1. near-interface H interstitial at coherently strained Al₀.₂₅Ga₀.₇₅As on GaAs(001), interface 2, 7.0 Å into the GaAs, charge-dependent bonding: 1 As + 1 Ga (q = +1), 1 Ga (q = -1): TASK (remark: one site in one model; shallow levels aren't counted; its depth differs with its charge) stable charge state at the VBM of GaAs 1 e, charge state with the lowest formation energy for E_F at the CBM of GaAs -1 e
2. V_As with 2 F added near the interface of Al₂O₃ on Ga-terminated GaAs(001), 1.7 Å below interface 1 on the GaAs side, top Al₂O₃/cation-terminated GaAs(001) interface: HISS (remark: one site in one model; shallow levels aren't counted) stable charge state at the VBM of GaAs 1 e, charge state with the lowest formation energy for E_F at the CBM of GaAs -1 e